Computed values

We ran LC-ωPBE-D3(BJ)/SMD//B3LYP-D4 on the Ga(OH)₂(H₂O)-AsH₂ + HO₂⁻ reaction in aqueous solution (Ga–As bond oxidation, GaAs cluster model) (multistep oxidation in 1 M etchant with 3 extra explicit solvent waters) (remark: this method missed its lab check; includes the metal's uptake of water; the metal may hold too few waters) and found that its Gibbs energy of the third intermediate relative to the separated reactants (with the bond whole and a new group other than water on the metal after the oxidant has split, 25 °C) is -278.1 kJ/mol and its free energy of transition state TS4 relative to the separated reactants, Ga-As cleavage and transfer of 2 H, 25 °C is -268.7 kJ/mol.